DFT results

## LaNiO2 [P4/mmm], +0.8% uniaxial strain along [001]
MACE-MPA-0 (machine-learned potential) results
energy relative to the unstrained cell: 0.374 meV/atom
uniaxial stress, positive in tension: 1.073 GPa

## wurtzite-derived Zn2PN3, -1% (001) biaxial strain
PBEsol results
energy relative to the unstrained cell: 3.077 meV/atom
mean in-plane stress, positive in tension: -4.149 GPa

## TaRhCo2 [P4/mmm], -2% (100) biaxial strain
PET-OMat-S (machine-learned potential) results
energy relative to the unstrained cell: 12.16 meV/atom
mean in-plane stress, positive in tension: -7.724 GPa

## NbAg3 [P4/nmm], -1.5% uniaxial strain parallel to [001]
PET-OMat-S (machine-learned potential) results
energy relative to the unstrained cell: 0.896 meV/atom
uniaxial stress, positive in tension: -0.975 GPa